First-principles data

harmonic transition-state theory on rev-vdW-DF2 gives the decomposition of surface-bound AlH3Br to surface-bound AlH2Br and hydrogen adatom on Mo(110) (remark: this method missed its lab check on barriers; a bond is so stretched that an adsorbate may be little more than its pieces) a log10(kf/s⁻¹) at 200 °C of 12.4, a log10(kf/s⁻¹) at 300 °C of 12.5 and a log10(kf/s⁻¹) at 400 °C of 12.6.
harmonic transition-state theory on RPBE//rev-vdW-DF2 gives the reaction Ta((CH3)3CN)(N(CH3)2)* → Ta((CH3)3CN)* + N(CH3)2* on Si-terminated TaSi2(10-12) (remark: the barrier may be too low, as DFT didn't follow the whole path) a log10(kf/s⁻¹) at 200 °C of -1.1, a log10(kf/s⁻¹) at 300 °C of 1.2, a log10(kf/s⁻¹) at 400 °C of 2.8 and a base-10 logarithm of the per-site reverse rate constant in s⁻¹ at 300 °C and unit coverages of 7.8.
harmonic transition-state theory on RPBE//rev-vdW-DF2 gives the reaction CHCCH* → CHC* + CH* on Ru(10-11) (remark: no saddle, as the path falls straight to the products) a log10(kf/s⁻¹) at 200 °C of 5.1, a log10(kf/s⁻¹) at 300 °C of 6.5, a log10(kf/s⁻¹) at 400 °C of 7.4 and a base-10 logarithm of the per-site reverse rate constant in s⁻¹ at 300 °C and unit coverages of -0.4.
harmonic transition-state theory on r2SCAN+rVV10//rev-vdW-DF2 predicts that the reaction SiF2* → SiF* + F* on Co/Si-terminated CoSi(100) (remark: the same calculation in rev-vdW-DF2 missed its lab check on barriers; the slab's lower magnetic state isn't used) has a log10(kf/s⁻¹) at 200 °C of 5.3, a log10(kf/s⁻¹) at 300 °C of 6.4, a log10(kf/s⁻¹) at 400 °C of 7.2, a base-10 logarithm of the per-site reverse rate constant in s⁻¹ at 300 °C and unit coverages of 10.7 and a log10 of the reactive sticking probability at 300 °C of 0.0.
harmonic transition-state theory on rev-vdW-DF2 predicts that the reaction Rh(MeCp)(chd)* → Rh(chd)* + (MeCp)* on Rh(111) (chd: 1,3-cyclohexadiene) (remark: this method missed its lab check on barriers; the path may rise further; only an estimate, as no saddle converged) has a log10(kf/s⁻¹) at 200 °C of 8.5, a log10(kf/s⁻¹) at 300 °C of 9.1, a log10(kf/s⁻¹) at 400 °C of 9.5, a base-10 logarithm of the per-site reverse rate constant in s⁻¹ at 300 °C and unit coverages of -8.8 and a log10 of the reactive sticking probability at 300 °C of 0.0.
harmonic transition-state theory on RPBE//rev-vdW-DF2 gives the reaction Mo((CH3)3CNH)(NH3)* → Mo((CH3)3CNH2)(NH2)* on Mo/N-terminated β-Mo2N(001) (remark: the program warned about an electronic state; further bonds break past the saddle) a log10(kf/s⁻¹) at 200 °C of 1.2, a log10(kf/s⁻¹) at 300 °C of 3.2, a log10(kf/s⁻¹) at 400 °C of 4.6 and a lg(k_rev/s⁻¹) at 300 °C of 0.0.
harmonic transition-state theory on r2SCAN+rVV10//rev-vdW-DF2 gives *AlH(CH3) → *AlH + *CH3 on the Al-terminated (100) facet of RuAl (remark: the same calculation in rev-vdW-DF2 missed its lab check on barriers) a log10(kf/s⁻¹) at 200 °C of 4.7, a log10(kf/s⁻¹) at 300 °C of 6.1, a log10(kf/s⁻¹) at 400 °C of 7.1 and a base-10 logarithm of the per-site reverse rate constant in s⁻¹ at 300 °C and unit coverages of 9.4.
harmonic transition-state theory on rev-vdW-DF2 predicts that *SiHOC(CF3)(CHC(CF3)(O)) dissociation to *hfac + *SiH on Cu(111) (hfac: hexafluoroacetylacetonate) (remark: this method missed its lab check on barriers) has a log10(kf/s⁻¹) at 200 °C of 8.0, a log10(kf/s⁻¹) at 300 °C of 9.0, a log10(kf/s⁻¹) at 400 °C of 9.7 and a base-10 logarithm of the per-site reverse rate constant in s⁻¹ at 300 °C and unit coverages of 11.6.
harmonic transition-state theory on RPBE//rev-vdW-DF2 gives the elementary step CHCHC(CHC)CHCH* + O* → CHCHC(CHC)CHC* + OH* on Co(0001) a 200 °C forward rate constant per site at unit coverages, log10(k/s⁻¹) of 0.6, a 300 °C forward rate constant per site at unit coverages, log10(k/s⁻¹) of 2.9, a 400 °C forward rate constant per site at unit coverages, log10(k/s⁻¹) of 4.4 and a base-10 logarithm of the per-site reverse rate constant in s⁻¹ at 300 °C and unit coverages of 5.1.
harmonic transition-state theory on RPBE//rev-vdW-DF2 gives the reaction MoO* → Mo* + O* on Si-terminated tetragonal MoSi2(112) (remark: the saddle has no imaginary mode on a rigid slab; a much lower path may exist) a log10(kf/s⁻¹) at 200 °C of -2.0, a log10(kf/s⁻¹) at 300 °C of 0.6, a log10(kf/s⁻¹) at 400 °C of 2.4 and a base-10 logarithm of the per-site reverse rate constant in s⁻¹ at 300 °C and unit coverages of 5.7.
harmonic transition-state theory on rev-vdW-DF2 gives the reaction CoCp2* → Co(Cp)* + (Cp)* on Al/Co-terminated CoAl(110) (remark: this method missed its lab check on barriers; the program warned about an electronic state; the saddle has no imaginary mode on a rigid slab; DFT didn't follow the whole path) a log10(kf/s⁻¹) at 200 °C of 2.9, a log10(kf/s⁻¹) at 300 °C of 4.6 and a log10(kf/s⁻¹) at 400 °C of 5.7.
harmonic transition-state theory on optB88-vdW//rev-vdW-DF2 gives the reaction Cu(CH3C(CH2)CH3)* → Cu* + CH3C(CH2)CH3* on Al-terminated θ-CuAl2(001) (remark: the same calculation in rev-vdW-DF2 missed its lab check on barriers; the saddle has no imaginary mode on a rigid slab; the saddle is mainly another motion than the bond's breaking) a log10(kf/s⁻¹) at 200 °C of 3.9, a log10(kf/s⁻¹) at 300 °C of 5.3 and a log10(kf/s⁻¹) at 400 °C of 6.3.